## tetragonal AgTe2Se (I4/mmm)
MACE-MPA-0 (machine-learned potential) results
θ_D from the mean sound velocity: 188.7 K

## Heusler MnNi2Ge(110), d_slab = 8.2 Å
PBEsol results
remark: doubtful: it includes the strain energy of another functional's geometry
surface energy per unit area: 1.64 J m⁻²